First-principles data

one Ti adatom at the triangular-microfaceted B step of the Al(111) surface
functional: r2SCAN+rVV10
remark: this method missed its lab check on metal adatoms; functionals disagree on its spin; one such structure, met by chance
adsorption energy from the free atom, once it has entered or rearranged the surface: -4.963 eV